Calculated properties

| Formula | Method | Remark | Calculated energy gap [eV] |
|---|---|---|---|
| beta-YF3-type SmF₃ | r2SCAN | 4f levels left out | 8.75 |